Simulation summary

Calculations on CaMgAu<sub>2</sub>Sn [I-4m2, No. 119] with HSE06 yield a calculated band gap of 0.00 eV.
Calculations on B<sub>2</sub>NP [R3m, No. 160] (+1.5% (0001) biaxial strain, out-of-plane dimension fixed) with HSE06 yield a calculated smallest direct gap of 2.244 eV, an energy relative to the unstrained cell of 6.806 meV/atom and a mean in-plane stress, positive in tension of 8.143 GPa.
With r2SCAN, we obtain for HfVSi2O7 [C2] (at 1.5 GPa) a largest spin moment on one atom of 2.395 μB.
Calculations on KHg2AlS4 [I222] with r2SCAN yield a calculated smallest direct gap of 2.281 eV.